Simulation summary

At the r2SCAN+rVV10 level, cubic potassium hexachlorotellurate shows a shear modulus of 9 GPa and a Young modulus of 24 GPa.
At the r2SCAN level, ZrTa3N6 [P2_1/m] shows a shear modulus of 150 GPa and a Young modulus of 386 GPa.
According to r2SCAN+U, MnCO3 [P2/c] has a shear modulus of 35 GPa and a Young modulus of 94 GPa.
According to r2SCAN+rVV10, Bi3SbS6 [P2_1/m] has a shear modulus of 12 GPa and a Young modulus of 31 GPa.
At the r2SCAN level, zinc-blende GaAs [F-43m] shows a shear modulus of 48 GPa and a Young modulus of 117 GPa. As measured, it has a shear modulus of 48.8 GPa (zincblende, isotropic polycrystal average) and a Young's modulus of 123 GPa.
According to r2SCAN, NiAs-type niobium monosulfide [P6_3/mmc] has a shear modulus of 104 GPa and a Young modulus of 263 GPa.
According to r2SCAN+U, mullite-type YMn2O5 has a shear modulus of 90 GPa and a Young modulus of 231 GPa.
At the r2SCAN level, TmN [Fm-3m] shows a shear modulus of 149 GPa and a Young modulus of 354 GPa.
According to r2SCAN, breyite (calcium metasilicate) [P-1] has a shear modulus of 43 GPa and a Young modulus of 110 GPa.
According to r2SCAN, TiMoN2 [P4/mmm] has a shear modulus of 137 GPa and a Young modulus of 355 GPa.
At the r2SCAN level, orthorhombic perovskite sodium antimonate shows a shear modulus of 107 GPa and a Young modulus of 259 GPa.
At the r2SCAN level, MgRh2Sn [Fm-3m] shows a shear modulus of 66 GPa and a Young modulus of 175 GPa.
At the r2SCAN level, Ti5CuSb3 [P6_3/mcm] shows a shear modulus of 76 GPa and a Young modulus of 191 GPa.
At the r2SCAN level, Mg2ZnSe2S [Cmc21] shows a shear modulus of 21 GPa and a Young modulus of 57 GPa.
According to r2SCAN+U+rVV10, Ba2CuF6 [Cmce] has a shear modulus of 27 GPa and a Young modulus of 71 GPa.
According to r2SCAN, LuNi5 [P6/mmm] has a shear modulus of 84 GPa and a Young modulus of 217 GPa.
At the r2SCAN+U level, KNiSbO4 [Cm] shows a shear modulus of 37 GPa and a Young modulus of 95 GPa.
According to r2SCAN, Hf3Cu2Ga4 [Cm] has a shear modulus of 74.2 GPa and a Young modulus of 189 GPa.
According to r2SCAN, BaAlSi5O2N7 [P1] has a shear modulus of 93 GPa and a Young modulus of 236 GPa.
At the r2SCAN level, Fe9Co7 [Pm-3m] shows a shear modulus of 121 GPa and a Young modulus of 304 GPa.
At the r2SCAN+rVV10 level, CsLu2Cu3Se5 [Cmcm] shows a shear modulus of 34 GPa and a Young modulus of 84 GPa.
At the r2SCAN level, Zr2Co5AlB2 [P4/mbm] shows a shear modulus of 119 GPa and a Young modulus of 299 GPa.
According to r2SCAN, Zr3Cu3O [Fd-3m] has a shear modulus of 67 GPa and a Young modulus of 177 GPa.
At the r2SCAN level, scheelite-type BaWO4 [I41/a] shows a shear modulus of 26 GPa and a Young modulus of 69 GPa.